DFT results

1. PbSrZr2O6 (Amm2): DFT (PBEsol) (remark: doubtful: it includes the strain energy of another functional's geometry) ΔE_f -2.95 eV/atom
2. cubic double perovskite Sr₂AlTaO₆: DFT (PBEsol) (remark: doubtful: it includes the strain energy of another functional's geometry) ΔE_f -3.14 eV/atom
3. Ni3Zn3Sn2 (Pmm2): vdW-DF-cx ΔE_f -0.05 eV/atom
4. TaWNb (P3m1): PET-OMat-S (machine-learned potential) ΔE_f 0.31 eV/atom
5. Sn₃Si₂C₃ (Amm2): PET-OMAD-S (machine-learned potential) ΔE_f 0.81 eV/atom
6. PdSiAs (F4̄3m): DFT (PBE) ΔE_f -0.07 eV/atom
7. Heusler TiNi₂Al: DFT-LDA ΔE_f -0.67 eV/atom
8. HfVS₄ (P4̄m2): PET-OMat-S (machine-learned potential) ΔE_f -0.86 eV/atom
9. In₄Se₃S (Cm): r2SCAN+D3(BJ) ΔE_f -0.68 eV/atom
10. W₂S₃Te (P3̄m1): PBE+D3(BJ) ΔE_f -0.67 eV/atom
11. InGa₃Al₂P₆ (P3m1): r2SCAN meta-GGA ΔE_f -0.55 eV/atom
12. CSi₃O₈ (C2/m): DFT (PBE) ΔE_f -1.65 eV/atom